Computed values

DFT-PBEsol run on Al3Sc (Pm-3m), L12 structure, in biaxial tension in (110), equal strains in the plane, free along its normal (remark: not checked against measurements; in r2SCAN an instability sets in before the peak) finished: first-peak true stress of the perfect crystal in biaxial tension = 15.7 GPa, in-plane equibiaxial strain ΔL/L0 at the stress peak = 20 %